First-principles data

Ba3Zn2As2P2 in #12 / HSE06 / computed E_gap: 0.0 eV